formula  symmetry  system  theory  remark  result
Mo4V2C3  No. 157  -  LDA  -  near-Fermi-level density of states (DOS, window half-width ≈ 0.2 eV) 0.499 states/eV per atom
Ta3Pb  No. 123  -  r²SCAN  -  E_f 0.18 eV atom⁻¹
rutile VO2  -  -  PET-OMat-S (machine-learned potential)  doubtful: it relaxed to a cell whose proportions differ from the given one's by over 8%  lowest zone-center optical phonon frequency (negative if imaginary) 171.2 cm-1
Cd5Mn3Se4Te4  No. 160  -  GGA-PBEsol  not the ground state  E_f -0.29 eV atom⁻¹
LaYCu2O2Te2  No. 99  -  r²SCAN  without LO-TO splitting  ω_max(Γ) 443 cm-1
MgCdS2  P4/mmm  -  r²SCAN  -  V/N 19.1 Å³ per atom
Zn2SeTe  No. 122  -  PET-OMAD-S (machine-learned potential)  -  E_f -0.53 eV atom⁻¹
WSnSe3Te  No. 156  -  r2SCAN+rVV10  -  E_f -0.21 eV atom⁻¹
Mo2Ru  No. 139  -  revTPSS  -  V/N 15.0 Å³ per atom
YAl3O6  No. 146  under uniaxial strain of +1.5% in the [0001] direction  GGA-PBEsol  -  V/N 9.7 Å³ per atom
Mo3TiC4  Cmmm  on the lattice of Nb3TiC4  GGA-PBEsol  -  average nearest-neighbour interatomic distance 2.202 Å; mean Mo-site bond distance (CN = 6) 2.210 Å
CdHg2Zn2S5  Imm2  -  r2SCAN0  -  calculated band-gap energy 2.33 eV